Simulation summary

r²SCAN shifted to the HSE06 gap run on Cs2AgP2O7 (Cc) finished: refractive index in the long-wavelength limit = 1.75, optical permittivity ε_opt = 3.07, refractive index at 589 nm = 2.31, birefringence Δn at long wavelengths = 0.297, birefringence (λ = 589 nm) = 1.254, lowest photon energy with direct absorption coefficient α_dir ≥ 1 μm⁻¹ = 2.14 eV